Computed values

| Crystal | Space group | Case | Theory | Remark | Result |
|---|---|---|---|---|---|
| tetragonal Ni9FeZr2 | P4/mmm | neutral Zr-on-Ni antisite (ZrNi) (site 4 of 4), 48-atom cell, from the pure elements | r²SCAN+rVV10 | doubtful: it includes the strain energy of another functional's geometry | defect formation energy 1.22 eV |
| hexagonal CuMgP | P63mc | (11-20) face, 11.8 Å film | rev-vdW-DF2 | - | ionization potential 4.03 eV |
| hexagonal AlNb4GeC2 | P-6m2 | - | HSE06 | doubtful: it includes the strain energy of another functional's geometry | energy of formation -0.66 eV per atom |
| rhombohedral Rh2V3Ta3 | R32 | - | MACE-MPA-0 (machine-learned potential) | - | bulk modulus 219 GPa |
| NiAgAl3 | R3m | (11-20) surface, 8.5 Å film | rev-vdW-DF2 | doubtful: it includes the strain energy of another functional's geometry | surface energy 1.26 J/m² |
| Sr2Ca3LaTe6 | C2/m | K substituting for Sr, 1 in 6 | r2SCAN | - | substitution energy 0.65 eV |
| tetragonal CuAg9 | P4/m | (1 0 1) face, 6.8 Å film | PBEsol | - | surface energy 1.25 J/m² |
| rhombohedral Al2Ga4PSb5 | R3 | - | r2SCAN | - | volume 27.5 Å³ per atom |